Simulation summary

PtLaMgGe₂ in I4̄m2 by r2SCAN (remark: without LO-TO splitting) → highest phonon wavenumber at q = 0 (without LO–TO splitting) 302 cm⁻¹